Simulation summary

[r2SCAN+rVV10] isolated Mo adatom on W(110) under 1.5% biaxial tensile strain (remark: not checked against measurements): ΔE_hop, easy direction = 0.832 eV
[r2SCAN+rVV10] isolated Co adatom on one pseudomorphic Co layer grown on Cu(100) (remark: not checked against measurements; the added element's arrangement is assumed): ΔE_hop, easy direction = 0.716 eV, energy barrier for the exchange mechanism with a surface atom = 1.038 eV
[rev-vdW-DF2] isolated Ir adatom on H-covered Ru(0001) (1 ML H, fcc sites) (remark: the same calculation in r2SCAN+rVV10 missed its lab check on barriers; the adatom is metastable, as it's lower once it enters or rearranges the surface; it may sink or react before it hops): ΔE_hop, easy direction = 1.047 eV
[DFT (PBEsol)] Ir adatom on N-covered Ir(111) (θ = 0.25 ML) (remark: not checked against measurements; the added element's arrangement is assumed): ΔE_hop, easy direction = 0.869 eV
[HSE06//r2SCAN+rVV10] adsorbed Co monomer on fully H-capped Si(111) (one H per topmost Si) (remark: the same calculation in r2SCAN+rVV10 missed its lab check on barriers; the adatom is metastable, as it's lower once it enters or rearranges the surface; it may sink or react before it hops; it lies within the top layers, so is no ordinary adatom): ΔE_hop, easy direction = 0.852 eV
[rev-vdW-DF2] isolated Si adatom on TiN(111) with O adsorbed at full coverage on the would-be N sites of the next layer (remark: the same calculation in r2SCAN+rVV10 missed its lab check on barriers; an idealized termination): ΔE_hop, easy direction = 0.221 eV
[rev-vdW-DF2] a single C adatom on bare θ-TaN(0001), ending in Ta (remark: the same calculation in r2SCAN+rVV10 missed its lab check on barriers): ΔE_hop, easy direction = 0.570 eV
[RPBE] a single Co adatom on Co(0001) with Ta in a quarter of its top layer (remark: not checked against measurements; the added element's arrangement is assumed): ΔE_hop, easy direction = 0.704 eV, energy barrier for the exchange mechanism with a surface atom = 1.145 eV
[DFT (PBEsol)] a single Cl adatom on bare α-Al2O3(0001) (remark: the same calculation in r2SCAN+rVV10 missed its lab check on barriers): ΔE_hop, easy direction = 1.115 eV
[DFT (PBEsol)] adsorbed Pt monomer on graphene (remark: the same calculation in r2SCAN+rVV10 missed its lab check on barriers): ΔE_hop, easy direction = 0.159 eV
[DFT (PBEsol)] individual Mo adatom on the (211) face of molybdenum (remark: the same calculation in r2SCAN+rVV10 missed its lab check on barriers): ΔE_hop, easy direction = 0.636 eV, hopping diffusion barrier along the second easiest direction = 2.361 eV, energy barrier for the exchange mechanism with a surface atom = 1.199 eV
[r2SCAN+rVV10] iron adatom on nickel (111) (remark: this method missed its lab check on barriers): ΔE_hop, easy direction = 0.102 eV